Ti5Ru8Al3 [P2/m], neutral Ru vacancy (next to 6 Ru and 8 Ti), 32-atom cell; r²SCAN-L; mean density of states in a window of roughly ±0.4 eV centred on EF 0.504 states/eV per atom
HfZrNi12Sb2 [I4/mmm]; TM; mean density of states in a window of roughly ±0.4 eV centred on EF 0.555 states/eV per atom